compound	symmetry	method	result
SiV<sub>3</sub>Zr<sub>2</sub>	P6<sub>3</sub>/mmc, No. 194	r²SCAN	magnetic polarization J 0.13 T; Fermi-level spin polarization 25 %
GaF<sub>3</sub>·3H<sub>2</sub>O	R3m, No. 160	HSE06	calculated energy band gap 7.75 eV
Ba<sub>2</sub>S<sub>2</sub>Se<sub>2</sub>U	I4/mmm, No. 139	r2SCAN+rVV10	Bader partial charge averaged over Ba sites 1.52 e; Bader partial charge averaged over U sites 2.00 e; Bader partial charge averaged over Se sites -1.29 e; Bader partial charge averaged over S sites -1.23 e
HoMoNa<sub>2</sub>O<sub>8</sub>P	Ibca, No. 73	r²SCAN	electron density-of-states effective mass 5.2 m_0; effective conduction band density of states (300 K) 3e+20 cm^-3; energy distance from the lowest conduction band to the next 0.00 eV; hole effective mass m<sub>h</sub>* 13 m_0; DOS effective mass m*<sub>DOS</sub> (holes) 13 m_0; effective density of states in the valence band at 300 K 1.1e+21 cm^-3
I<sub>10</sub>IrY<sub>6</sub>	P-1, No. 2	r2SCAN+rVV10	elastic tensor component C<sub>11</sub> 45.5 GPa; elastic tensor component C<sub>12</sub> 9.8 GPa; elastic tensor component C<sub>13</sub> 10.0 GPa; elastic tensor component C<sub>22</sub> 46.5 GPa; elastic tensor component C<sub>23</sub> 12.3 GPa; elastic tensor component C<sub>33</sub> 42.0 GPa
AlBaSn<sub>3</sub>	I4mm, No. 107	r²SCAN	average interband ε₂ between 800 and 2500 nm 15
TlCr2RhO8	P-3m1	r²SCAN	m* of holes parallel to the (001) plane 1.3 m_0
GeNSnSr<sub>2</sub>	P2<sub>1</sub>/m, No. 11	r2SCAN+rVV10	colour parameter L* 67; CIELAB a* (+ red, − green) 2; CIELAB yellow-blue coordinate b* -2; CIE 1976 a,b chroma 3